Computed values

V_O–2H complex near the interface of a-Al2O3 on a-InGaZn4O7, 0.1 Å into the amorphous Al2O3 from interface 1; r2SCAN meta-GGA (remark: one site in one model; a nearby site is lower; a lower state of another sort isn't counted; a lower structure may be missing; not checked against measurements); binding energy (positive if bound) relative to 2 separate atoms of interstitial H 4.5 Å into the amorphous Al2O3 (Fermi level at the CBM of amorphous InGaZn4O7): -0.74 eV